CsFO2Te (space group Cm, no. 8); r2SCAN+rVV10; shear modulus of elasticity 13 GPa; E-modulus 34 GPa
Ga2MnS4 (space group I-4, no. 82); HSE06 with independent particles; Abbe value based on the HSE06 electronic structure 18.3; electronic contribution to the relative permittivity from HSE06 bands at the independent-particle level 4.99; absorption coefficient α at λ = 193 nm from the HSE06 band structure 85.28 per μm
Ta5Ga3C (space group P63/mcm); r2SCAN, intrinsic part, bands filled at 300 K; spin Hall conductivity (r2SCAN) -1309 ħ/e S/cm; unconventional spin Hall conductivity (r²SCAN, spin polarisation along the spin flow) 461 ħ/e S/cm
Cs2O4TiZn (space group P21, no. 4); a fit to the RPA's screening (on r2SCAN's bands); range-separation parameter 1.31 Å⁻¹
Li5SrMgBi2Sb (space group R3m); HSE06+D3; total magnetic moment per atom 0.00 Bohr magnetons per atom
B5BeV2 (space group Cm, no. 8); r2SCAN; total magnetic moment per atom 0.00 Bohr magnetons per atom
O6PbTa2 (space group P4/mmm, no. 123); G₀W₀@r2SCAN, with spin-orbit coupling where it matters, averaged at 300 K, over all directions; ⟨me*⟩ (G₀W₀) 0.48 m₀
B2BeCN4 (space group I-4, no. 82), (110) facet; r2SCAN; surface energy σ 2.34 J/m^2
Al3As2LiSi (space group P3m1, no. 156), carriers: holes; a thermal average over PBEsol's bands (fitted to HSE06's, with spin-orbit coupling); conductivity effective mass of holes from the HSE06 band structure 0.433 m₀
LaLu3Te6 (space group C2/m), temperature: 300; r2SCAN; r2SCAN-BTE phonon thermal conductivity at room temperature, maximised over all directions 2.76 W/(m·K); r2SCAN-BTE orientationally averaged lattice thermal conductivity at room temperature in the isotopically pure limit 2.30 W/(m·K); r2SCAN BTE 4ph share of heat-carrying phonon scattering at room temperature 5.0 %; κ-weighted median phonon MFP (r2SCAN, BTE, 300 K) 35.0 nm; lattice thermal conductivity κa at room temperature from r2SCAN BTE calculations 2.72 W/(m·K); phonon thermal conductivity along b at room temperature from r²SCAN Boltzmann transport calculations 2.37 W/(m·K)
C4FeSc3 (space group Immm, no. 71); r2SCAN; E_f -0.50 eV/atom
SSe5 (space group P2/c, no. 13), temperature: 600, bands: hse06, carriers: holes, doping: 19; perturbation theory (r2SCAN); high-frequency dielectric constant used as input to AMSET 6.9
Lu2O5Pb2 (space group P-4m2, no. 115); r2SCAN; calculated EP at the smallest direct gap 0.70 eV
orthorhombic Sb2Se3, temperature: 600, bands: hse06, carriers: electrons, doping: 19; AMSET without the carriers' screening of phonons (r2SCAN's bands fitted to HSE06's, with spin-orbit coupling); AMSET-calculated electron mobility μe at 600 K 20 cm²/Vs; AMSET-calculated n-type mobility at 600 K along the axis with the second-highest mobility 10 cm²/Vs; ratio of POP to total scattering rate for electrons in the pristine crystal at T = 600 K 93 %; Fröhlich scattering rate for electrons in the pristine material at 600 K 185.4 per ps; AMSET carrier mobility at an n-type doping level of 10¹⁹ cm⁻³ and T = 600 K 20 cm²/Vs; σ (AMSET, ne = 10¹⁹ cm⁻³, T = 600 K) 32 S/cm
Al2B2GeO12Sr2Ti (space group P-3, no. 147), temperature: 300; HSE06; component of the lattice thermal conductivity tensor along c at room temperature (DFT-HSE06, BTE) 1.82 W/(m·K)
O6Sn2Zr (space group Cmmm, no. 65); r2SCAN; r2SCAN electronic dielectric constant 4.30
MgO6Sr2Te (space group R-3m, no. 166); r2SCAN, averaged at 300 K, over all directions; mean hole effective mass mh* 2.35 m₀
SSiTe (space group P21/c, no. 14); r2SCAN; average volume per atom 31.3 Å^3/atom
Pt7Se6Te2 (space group P-3m1, no. 164), spin-orbit: if heavy; the Boltzmann equation for a metal (r2SCAN, scaled by Ziman's formula, with PBEsol's spin-orbit correction); phonon-limited resistivity at 77 K from the Ziman formula (r2SCAN, including any spin-orbit correction) 6.13 micro-ohm cm
Li4P2Zn (space group I212121, no. 24); r2SCAN+rVV10; E_f -0.70 eV/atom
monoclinic InGaO3 (space group C2/m); a model fitted to full electron-phonon transport (PBEsol, on bands fitted to HSE06's) (remark: not converged); optimal orientation-averaged n-type S²σ from a model fitted to full e-ph matrix elements 4.0 μW/(cm K²)
Cu4Ge4LiMg4 (space group P-43m, no. 215); r2SCAN+rVV10; shear modulus of elasticity 44 GPa; E-modulus 113 GPa
ZnSiN2 (space group I-42d), temperature: 300; r2SCAN; r2SCAN-BTE phonon thermal conductivity at room temperature, maximised over all directions 57.77 W/(m·K); r2SCAN-BTE orientationally averaged lattice thermal conductivity at room temperature in the isotopically pure limit 56.50 W/(m·K); r2SCAN BTE 4ph share of heat-carrying phonon scattering at room temperature 3.9 %; κ-weighted median phonon MFP (r2SCAN, BTE, 300 K) 631.7 nm; lattice thermal conductivity κa at room temperature from r2SCAN BTE calculations 52.08 W/(m·K); phonon thermal conductivity along b at room temperature from r²SCAN Boltzmann transport calculations 52.08 W/(m·K)
AcCdIn (space group P63mc, no. 186); r2SCAN+rVV10; total magnetic moment per atom 0.00 Bohr magnetons per atom
BaGe2N5P (space group Pna21, no. 33); r2SCAN+rVV10; calculated electronic band gap 2.30 eV
Na2S3Sn2 (space group I213, no. 199), (110) facet; r2SCAN; surface energy σ 0.33 J/m^2
Ir3O8Ti (space group Immm, no. 71), (001) facet; r2SCAN; surface energy σ 1.63 J/m^2
GaMgRhZr (space group F-43m, no. 216); r2SCAN; shear modulus of elasticity 50 GPa; E-modulus 134 GPa
MgN4TaTi2 (space group P4/mmm, no. 123); r2SCAN, from the optical spectrum; plasma frequency of the Drude term 6.71 eV
rhombohedral BiFeO3 (space group R3c, no. 161), double counting: following, bands: pbesol, kelvin: 600, wavelength: 633; PBEsol+DMFT at 600 K with no U on the anions; paramagnetic-phase gap from DMFT optics 1.7 eV; R(633 nm) from DMFT 21 %; absorption coefficient at a wavelength of 633 nm from dynamical mean-field theory 0.5 per μm; optical absorption edge of the insulator at α = 5 μm⁻¹ from dynamical mean-field theory 2.7 eV; DMFT-calculated solar absorptivity of the insulator at a film thickness of 200 nm 19 %
CaIn2Na10O16PdSc4 (space group P-1, no. 2); r2SCAN+rVV10; E_f -2.43 eV/atom
GdFeO3-type LaO3Ti; r2SCAN+U; E_f -3.58 eV/atom